DFT results

## VCl4 adsorbed on the bare (111) facet of Cu, molecular adsorption, coverage 1.14 nm⁻²
vdW-DF2 results
shortest bond from adsorbate V to surface Cu: 2.51 angstrom